First-principles data

## surface reaction MoO₂Cl₂* + Al* ⟶ MoO₂Cl* + AlCl* on the Mo(111) slab
harmonic transition-state theory on rev-vdW-DF2 results
remark: this method missed its lab check on barriers
lg(kf/s⁻¹) at 200 °C, site-normalised, unit coverages: 7.0
lg(kf/s⁻¹) at 300 °C, site-normalised, unit coverages: 8.0
lg(kf/s⁻¹) at 400 °C, site-normalised, unit coverages: 8.7
log10 of the reverse reaction rate per site in s⁻¹ at unit coverages and 300 °C: 5.1